Simulation summary

| compound | system | functional | remark | result |
|---|---|---|---|---|
| elementary step RuH$_2$(PF$_3$)$_4$* → RuH(PF$_3$)$_4$* + H* on RuAl(100) (Al termination) with CH$_3$ pre-adsorbed at 2.5 per nm² | 1.61 nm² cell | harmonic transition-state theory on r2SCAN+rVV10//rev-vdW-DF2 | the same calculation in rev-vdW-DF2 missed its lab check on clean surfaces' barriers; an adsorbed state may be short-lived; only an estimate, as no saddle converged; may be too fast, as any rise to the separated fragments isn't counted | log10 of the forward rate constant in s⁻¹ (200 °C) 9.4; log10 of the forward rate constant in s⁻¹ (300 °C) 9.9; log10 of the forward rate constant in s⁻¹ (400 °C) 10.3 |
| surface reaction CH$_3$CH$_2$I_ads → CH$_3$CHI_ads + H_ads on Ru(0001) with 5.9 × 10¹⁴ cm⁻² of preadsorbed CH$_3$ | 1.02 nm² cell | harmonic transition-state theory on rev-vdW-DF2 | this method missed its lab check on clean surfaces' barriers; the barrier may be too high, as the path starts above the reactants' lowest state | log10 of the forward rate constant in s⁻¹ (200 °C) 3.8; log10 of the forward rate constant in s⁻¹ (300 °C) 5.2; log10 of the forward rate constant in s⁻¹ (400 °C) 6.2 |
| SiH$_2$I$_2$* → SiH$_2$I* + I* on Si-terminated PtSi(011) (b < a < c) with 17.7 Pt nm⁻² preadsorbed | 1.58 nm² cell | harmonic transition-state theory on rev-vdW-DF2 | this method missed its lab check on clean surfaces' barriers; an adsorbed state may be short-lived; it may split as it lands; the saddle is mainly another motion than the bond's breaking; further bonds break past the saddle | log10 of the forward rate constant in s⁻¹ (200 °C) 10.6; log10 of the forward rate constant in s⁻¹ (300 °C) 10.9; log10 of the forward rate constant in s⁻¹ (400 °C) 11.1 |
| the reaction CH3NCH* → CH3N* + CH* on Si/Ti-terminated Ti5Si3(0001) | - | harmonic transition-state theory on r2SCAN+rVV10//rev-vdW-DF2 | the same calculation in rev-vdW-DF2 missed its lab check on barriers; run without spin, with rev-vdW-DF2's change with spin added; the program warned about an electronic state | log10 of the forward rate constant in s⁻¹ (200 °C) 2.0; log10 of the forward rate constant in s⁻¹ (300 °C) 4.0; log10 of the forward rate constant in s⁻¹ (400 °C) 5.4; log10 of the backward rate constant in s⁻¹ (300 °C, per site at unit coverages) -8.3 |
| transfer of one hydrogen atom from CH$_3$OH* to the surface, leaving CH$_2$OH*, on Rh(111) initially covered with 1.9 Cp rings/nm² | 1.57 nm² cell | harmonic transition-state theory on optB88-vdW//rev-vdW-DF2 | the same calculation in rev-vdW-DF2 missed its lab check on clean surfaces' barriers | log10 of the forward rate constant in s⁻¹ (200 °C) 5.1; log10 of the forward rate constant in s⁻¹ (300 °C) 6.3; log10 of the forward rate constant in s⁻¹ (400 °C) 7.1; log10 of the backward rate constant in s⁻¹ (300 °C, per site at unit coverages) 7.1 |
| SiH$_4$* dissociation to SiH$_3$* + H* on the Ru/Si termination of CsCl-type RuSi(110), Cl-precovered at 8.2 nm⁻² | 0.97 nm² cell | harmonic transition-state theory on r2SCAN+rVV10//rev-vdW-DF2 | the same calculation in rev-vdW-DF2 missed its lab check on clean surfaces' barriers; the surface itself rearranges; the layer has a lower arrangement that the search missed; the layer rearranges into a higher form than its reference, and a lower one may exist; the search may have missed a lower arrangement of the layer | log10 of the forward rate constant in s⁻¹ (200 °C) 9.2; log10 of the forward rate constant in s⁻¹ (300 °C) 9.9; log10 of the forward rate constant in s⁻¹ (400 °C) 10.4 |
| the reaction Sc(N(CH3)2)2* → Sc(CH3NCH2)(N(CH3)2)* + H* on Sc/Si-terminated ScSi(010) (axes c < a < b) | - | harmonic transition-state theory on optB88-vdW//rev-vdW-DF2 | the same calculation in rev-vdW-DF2 missed its lab check on barriers; the barrier may be too low, as DFT didn't follow the whole path | log10 of the forward rate constant in s⁻¹ (200 °C) 8.6; log10 of the forward rate constant in s⁻¹ (300 °C) 9.3; log10 of the forward rate constant in s⁻¹ (400 °C) 9.9; log10 of the backward rate constant in s⁻¹ (300 °C, per site at unit coverages) 3.1 |
| the reaction CHCHCHCHCHCH* + O* → CHCHCHCHCCH* + OH* on W(110) | - | harmonic transition-state theory on RPBE//rev-vdW-DF2 | - | log10 of the forward rate constant in s⁻¹ (200 °C, per site at unit coverages) -3.4; log10 of the forward rate constant in s⁻¹ (300 °C, per site at unit coverages) -0.5; log10 of the forward rate constant in s⁻¹ (400 °C, per site at unit coverages) 1.6; log10 of the backward rate constant in s⁻¹ (300 °C, per site at unit coverages) 2.3 |
| reaction H2* → 2 H* on Ni-terminated δ-Ni2Si(100) (axes b < a < c) precovered with 2.9 PF3 per nm² | 1.05 nm² cell | harmonic transition-state theory on r2SCAN+rVV10//rev-vdW-DF2 | the same calculation in rev-vdW-DF2 missed its lab check on clean surfaces' barriers | log10 of the forward rate constant in s⁻¹ (200 °C) 10.0; log10 of the forward rate constant in s⁻¹ (300 °C) 10.6; log10 of the forward rate constant in s⁻¹ (400 °C) 11.0; log10 of the backward rate constant in s⁻¹ (300 °C, per site at unit coverages) 10.1; log10 of the reaction probability per collision from the gas (300 °C, if the layer doesn't block it) 0.0 |
| reaction Ir(C2H4)2(Cp)* → Ir(C2H4)(Cp)* + C2H4* on Ir(211) precovered with 1.6 (Cp) per nm² | 1.82 nm² cell | harmonic transition-state theory on RPBE//rev-vdW-DF2 | an adsorbate's ring lies on the surface, and has nearly left its metal; may be too fast, as any rise to the separated fragments isn't counted; the reactant is unbound in this method, so this means little | log10 of the forward rate constant in s⁻¹ (200 °C) 7.8; log10 of the forward rate constant in s⁻¹ (300 °C) 8.8; log10 of the forward rate constant in s⁻¹ (400 °C) 9.5 |
| elementary step SiH$_2$I$_2$* → SiHI$_2$* + H* on the Si termination of CoSi$_2$(111) at 6.3 nm⁻² I precoverage | 1.12 nm² cell | harmonic transition-state theory on rev-vdW-DF2 | this method missed its lab check on clean surfaces' barriers; the layer has a lower arrangement that the search missed | log10 of the forward rate constant in s⁻¹ (200 °C) 4.5; log10 of the forward rate constant in s⁻¹ (300 °C) 6.1; log10 of the forward rate constant in s⁻¹ (400 °C) 7.2; log10 of the reaction probability per collision from the gas (300 °C, if the layer doesn't block it) -6.7 |
| TaBr* → Ta* + Br* on Al$_3$Ta(110), Al termination, I precoverage 2.9 nm⁻² | 1.4 nm² cell | harmonic transition-state theory on RPBE//rev-vdW-DF2 | an adsorbed state may be short-lived | log10 of the forward rate constant in s⁻¹ (200 °C) 9.8; log10 of the forward rate constant in s⁻¹ (300 °C) 10.3; log10 of the forward rate constant in s⁻¹ (400 °C) 10.6; log10 of the backward rate constant in s⁻¹ (300 °C, per site at unit coverages) 10.7 |
| Al(CH$_3$)$_2$* + CuI* → Al(CH$_3$)$_2$I* + Cu* step on the (101) facet of θ-phase CuAl$_2$ with Al/Cu termination | - | harmonic transition-state theory on RPBE//rev-vdW-DF2 | - | log10 of the forward rate constant in s⁻¹ (200 °C, per site at unit coverages) 7.6; log10 of the forward rate constant in s⁻¹ (300 °C, per site at unit coverages) 8.1; log10 of the forward rate constant in s⁻¹ (400 °C, per site at unit coverages) 8.6 |
| reaction Rh(CH2CHCH2)(CO)2* → Rh(CH2CCH2)(CO)2* + H* on Si-terminated MnP-type RhSi(011) (axes b < a < c) precovered with 3.8 N(CH3)2 per nm² | 1.58 nm² cell | harmonic transition-state theory on rev-vdW-DF2 | this method missed its lab check on clean surfaces' barriers; the barrier may be too low, as DFT didn't follow the whole path; may be too fast, as any rise to the separated fragments isn't counted | log10 of the forward rate constant in s⁻¹ (200 °C) -3.3; log10 of the forward rate constant in s⁻¹ (300 °C) -0.3; log10 of the forward rate constant in s⁻¹ (400 °C) 1.8; log10 of the reaction probability per collision from the gas (300 °C, if the layer doesn't block it) -2.8 |
| the reaction Si3H8* → SiH3SiHSiH3* + H* on Si-terminated Mo3Si(110) precovered with 8.9 Cl per nm² | 1.35 nm² cell | harmonic transition-state theory on RPBE//rev-vdW-DF2 | the saddle has no imaginary mode on a rigid slab; the layer rearranges into a higher form than its reference, and a lower one may exist; the barrier may be too low, as DFT didn't follow the whole path; the saddle is mainly another motion than the bond's breaking; the reactant is unbound in this method, so this means little | log10 of the forward rate constant in s⁻¹ (200 °C) -29.9; log10 of the forward rate constant in s⁻¹ (300 °C) -23.0; log10 of the forward rate constant in s⁻¹ (400 °C) -18.2 |
| fragmentation of surface-bound Ni(CH$_2$CHCH$_2$)$_2$ into surface-bound Ni(CH$_2$CHCH$_2$) and CH$_2$CHCH$_2$ on NiAl(110) with Al/Ni termination and a pre-existing Ni adlayer of 22.4 atoms nm⁻² | 0.94 nm² cell | harmonic transition-state theory on RPBE//rev-vdW-DF2 | the surface itself rearranges; the layer rearranges into a higher form than its reference, and a lower one may exist; an adsorbed state may be short-lived; the barrier may be too high, as the path starts above the reactants' lowest state; the saddle has no imaginary mode on a rigid slab; the saddle is mainly another motion than the bond's breaking; may be too fast, as any rise to the separated fragments isn't counted | log10 of the forward rate constant in s⁻¹ (200 °C) 6.6; log10 of the forward rate constant in s⁻¹ (300 °C) 7.6; log10 of the forward rate constant in s⁻¹ (400 °C) 8.3 |
| the reaction Zr(MeCp)(CH3)* → Zr(MeCp)* + CH3* on Si-terminated ZrSi2(021) (axes c < a < b) | - | harmonic transition-state theory on RPBE//rev-vdW-DF2 | - | log10 of the forward rate constant in s⁻¹ (200 °C) 11.9; log10 of the forward rate constant in s⁻¹ (300 °C) 12.1; log10 of the forward rate constant in s⁻¹ (400 °C) 12.3; log10 of the backward rate constant in s⁻¹ (300 °C, per site at unit coverages) 1.0 |
| the reaction TiCpCl2* → TiCl2* + (Cp)* on Si-terminated TiSi(210) (axes b < c < a) | - | harmonic transition-state theory on optB88-vdW//rev-vdW-DF2 | the same calculation in rev-vdW-DF2 missed its lab check on barriers; DFT didn't follow the whole path | log10 of the forward rate constant in s⁻¹ (200 °C) 2.2; log10 of the forward rate constant in s⁻¹ (300 °C) 4.1; log10 of the forward rate constant in s⁻¹ (400 °C) 5.5; log10 of the backward rate constant in s⁻¹ (300 °C, per site at unit coverages) 8.9 |
| Si$_2$Cl$_6$* → SiCl$_2$SiCl$_3$* + Cl* on NiSi(111) (Ni/Si-terminated) with 0.6 nm⁻² of preadsorbed 1,4-diisopropyl-1,4-diazabutadiene | 1.54 nm² cell, iPr-dad: 1,4-diisopropyl-1,4-diazabutadiene | harmonic transition-state theory on r2SCAN+rVV10//rev-vdW-DF2 | the same calculation in rev-vdW-DF2 missed its lab check on clean surfaces' barriers; may be too fast, as any rise to the separated fragments isn't counted | log10 of the forward rate constant in s⁻¹ (200 °C) 6.1; log10 of the forward rate constant in s⁻¹ (300 °C) 7.3; log10 of the forward rate constant in s⁻¹ (400 °C) 8.1; log10 of the reaction probability per collision from the gas (300 °C, if the layer doesn't block it) -4.2 |
| the reaction MoF6* + SiCl3* → MoF5* + SiCl3F* on Si-terminated Mo5Si3(110) | - | harmonic transition-state theory on r2SCAN+rVV10//rev-vdW-DF2 | the same calculation in rev-vdW-DF2 missed its lab check on barriers; further bonds break past the saddle | log10 of the forward rate constant in s⁻¹ (200 °C, per site at unit coverages) -6.1; log10 of the forward rate constant in s⁻¹ (300 °C, per site at unit coverages) -2.7; log10 of the forward rate constant in s⁻¹ (400 °C, per site at unit coverages) -0.4; log10 of the backward rate constant in s⁻¹ (300 °C, per site at unit coverages) -6.7 |
| the reaction Hf(NH2)F4* → HfF4* + NH2* on Hf/N-terminated HfN(100) | - | harmonic transition-state theory on r2SCAN+rVV10//rev-vdW-DF2 | the same calculation in rev-vdW-DF2 missed its lab check on barriers | log10 of the forward rate constant in s⁻¹ (200 °C) -2.4; log10 of the forward rate constant in s⁻¹ (300 °C) 0.3; log10 of the forward rate constant in s⁻¹ (400 °C) 2.2; log10 of the backward rate constant in s⁻¹ (300 °C, per site at unit coverages) 9.5 |
| SiBrN(CH$_3$)$_2$* → SiN(CH$_3$)$_2$* + Br* on the Si/Ti-terminated C54-TiSi$_2$(131) surface (lattice parameters a < b < c) | - | harmonic transition-state theory on optB88-vdW//rev-vdW-DF2 | the same calculation in rev-vdW-DF2 missed its lab check on barriers; a pose with a barely broken bond is lower; an earlier saddle may be higher | log10 of the forward rate constant in s⁻¹ (200 °C) 11.6; log10 of the forward rate constant in s⁻¹ (300 °C) 12.1; log10 of the forward rate constant in s⁻¹ (400 °C) 12.4 |
| dissociation of adsorbed Co(CO)$_3$(NO) into adsorbed Co(CO)$_3$ and NO on the Al/Co-terminated CoAl(110) surface bearing 4.4 CH$_3$ per nm² | 0.91 nm² cell | harmonic transition-state theory on RPBE//rev-vdW-DF2 | the layer rearranges into a higher form than its reference, and a lower one may exist; the barrier may be too high, as the path starts above the reactants' lowest state; the saddle has no imaginary mode on a rigid slab; may be too fast, as any rise to the separated fragments isn't counted | log10 of the forward rate constant in s⁻¹ (200 °C) 6.5; log10 of the forward rate constant in s⁻¹ (300 °C) 7.7; log10 of the forward rate constant in s⁻¹ (400 °C) 8.5 |
| surface reaction MoF$_5$_ads → MoF$_4$_ads + F_ads on Mo(110) with 10.7 × 10¹⁴ cm⁻² of preadsorbed NH | 1.12 nm² cell | harmonic transition-state theory on optB88-vdW//rev-vdW-DF2 | the same calculation in rev-vdW-DF2 missed its lab check on clean surfaces' barriers; the layer rearranges into a higher form than its reference, and a lower one may exist; an adsorbed state may be short-lived; it may split as it lands; the barrier may be too high, as the path starts above the reactants' lowest state; the saddle has no imaginary mode on a rigid slab; may be too fast, as any rise to the separated fragments isn't counted | log10 of the forward rate constant in s⁻¹ (200 °C) 6.8; log10 of the forward rate constant in s⁻¹ (300 °C) 7.9; log10 of the forward rate constant in s⁻¹ (400 °C) 8.7 |
| the reaction NbBr5* → NbBr4* + Br* on Si-terminated NbSi2(10-12) precovered with 6.5 CH3 per nm² | 1.53 nm² cell | harmonic transition-state theory on rev-vdW-DF2 | this method missed its lab check on clean surfaces' barriers; the surface itself rearranges; includes a transfer of charge that depends on the cell, and is probably overstated; it may split as it lands; the barrier may be far too high, as the path may not begin at the reactant's lowest pose; the layer rearranges into a higher form than its reference, and a lower one may exist; may include a further rebuilding of the surface; only an estimate, as no saddle converged; may be too fast, as any rise to the separated fragments isn't counted | log10 of the forward rate constant in s⁻¹ (200 °C) 0.9; log10 of the forward rate constant in s⁻¹ (300 °C) 2.5; log10 of the forward rate constant in s⁻¹ (400 °C) 3.6 |
| the reaction cyclo[CCCHCHCHCH]* → CCHCHCHCHC* on Mo/Si-terminated tetragonal MoSi2(110) | - | harmonic transition-state theory on rev-vdW-DF2 | this method missed its lab check on barriers | log10 of the forward rate constant in s⁻¹ (200 °C) -7.1; log10 of the forward rate constant in s⁻¹ (300 °C) -3.5; log10 of the forward rate constant in s⁻¹ (400 °C) -0.9; log10 of the backward rate constant in s⁻¹ (300 °C) -4.3 |
| bond scission of adsorbed CHCNH that gives CCNH* and H* on platinum (111) | - | harmonic transition-state theory on r2SCAN+rVV10//rev-vdW-DF2 | the same calculation in rev-vdW-DF2 missed its lab check on barriers | log10 of the forward rate constant in s⁻¹ (200 °C) 6.6; log10 of the forward rate constant in s⁻¹ (300 °C) 7.8; log10 of the forward rate constant in s⁻¹ (400 °C) 8.7; log10 of the backward rate constant in s⁻¹ (300 °C, per site at unit coverages) 6.0 |
| the reaction CH3CH2CH2CH2* → CH3CH2CH2CH* + H* on Al-terminated Ni2Al3(10-11) | - | harmonic transition-state theory on optB88-vdW//rev-vdW-DF2 | the same calculation in rev-vdW-DF2 missed its lab check on barriers | log10 of the forward rate constant in s⁻¹ (200 °C) -1.1; log10 of the forward rate constant in s⁻¹ (300 °C) 1.4; log10 of the forward rate constant in s⁻¹ (400 °C) 3.1; log10 of the backward rate constant in s⁻¹ (300 °C, per site at unit coverages) 0.0 |
| Cl elimination from cyclo[C(CH$_3$)(SiCl)CHCHCHCH]* to cyclo[C(CH$_3$)(Si)CHCHCHCH]* + Cl* on HfSi(210) with Si termination (axes b < c < a) | - | harmonic transition-state theory on RPBE//rev-vdW-DF2 | - | log10 of the forward rate constant in s⁻¹ (200 °C) 10.8; log10 of the forward rate constant in s⁻¹ (300 °C) 11.2; log10 of the forward rate constant in s⁻¹ (400 °C) 11.4; log10 of the backward rate constant in s⁻¹ (300 °C, per site at unit coverages) 10.7 |
| the reaction cyclo[C(CH3)CH2CH2CH2CH]* → cyclo[C(CH3)CH2CH2CHCH]* + H* on Al-terminated D023-ZrAl3(110) | - | harmonic transition-state theory on rev-vdW-DF2 | this method missed its lab check on barriers | log10 of the forward rate constant in s⁻¹ (200 °C) 3.5; log10 of the forward rate constant in s⁻¹ (300 °C) 5.2; log10 of the forward rate constant in s⁻¹ (400 °C) 6.3; log10 of the backward rate constant in s⁻¹ (300 °C, per site at unit coverages) 4.2; log10 of the reaction probability per collision from the gas (300 °C) -5.2 |
| elementary step TiCl$_4$* → TiCl$_3$* + Cl* on the Al termination of Al$_3$Ti(110) at 17.9 nm⁻² Ti precoverage | 1.4 nm² cell | harmonic transition-state theory on rev-vdW-DF2 | this method missed its lab check on clean surfaces' barriers; the surface itself rearranges; the program warned about an electronic state; it may split as it lands; may be too fast, as any rise to the separated fragments isn't counted | log10 of the forward rate constant in s⁻¹ (200 °C) 12.2; log10 of the forward rate constant in s⁻¹ (300 °C) 12.3; log10 of the forward rate constant in s⁻¹ (400 °C) 12.3 |
| dissociation of adsorbed SiCl$_4$ into adsorbed SiCl$_3$ and Cl on Co/Si-terminated CoSi(100) with 20.5 preadsorbed Co atoms per nm² | 1.17 nm² cell | harmonic transition-state theory on optB88-vdW//rev-vdW-DF2 | the same calculation in rev-vdW-DF2 missed its lab check on clean surfaces' barriers; may be too fast, as any rise to the separated fragments isn't counted; further bonds break past the saddle | log10 of the forward rate constant in s⁻¹ (200 °C) 9.2; log10 of the forward rate constant in s⁻¹ (300 °C) 9.7; log10 of the forward rate constant in s⁻¹ (400 °C) 10.2; log10 of the reaction probability per collision from the gas (300 °C) -0.5 |